Calculated properties

monoclinic Au2PtLa8 (space group C2/m), (110) surface, 5.0 Å thick layer / r2SCAN+D3(BJ) / electron work function: 2.63 eV
rhombohedral GaAl (space group R-3m), neutral interstitial H atom (H_{i}), -1.5% equibiaxial strain in (0001) ∥ cubic {111}, supercell size: 32 atoms, μ at the Al-rich limit / PET-MAD-S 1.6 (machine-learned potential) / energy of formation: 0.91 eV